DFT results

Rh(111) surface reaction step RhCl(CO)2(s) + BH2(s) → Rh(CO)2(s) + BH2Cl(s), with (s) denoting an adsorbed surface species by rev-vdW-DF2 → dTS(Rh-Cl), breaking bond 2.55 Å, Cl-B bond length in the transition state (forming bond) 2.28 Å, magnitude of the imaginary frequency at the transition state in the rigid-slab approximation 119 cm⁻¹, q_ads(TS), net Bader charge -0.40 e, zero-point energy contribution to the forward activation barrier 0.00 eV
Al(C2H5)3* + RhCl(CO)2* -> Al(C2H5)3Cl* + Rh(CO)2* on Al/Rh-terminated RhAl (110) by rev-vdW-DF2 (remark: a lower path, on which other bonds change too, may exist) → dTS(Rh-Cl), breaking bond 2.94 Å, Al-Cl bond length in the transition state (forming bond) 3.26 Å, magnitude of the imaginary frequency at the transition state in the rigid-slab approximation 29 cm⁻¹, q_ads(TS), net Bader charge -1.27 e, zero-point energy contribution to the forward activation barrier 0.00 eV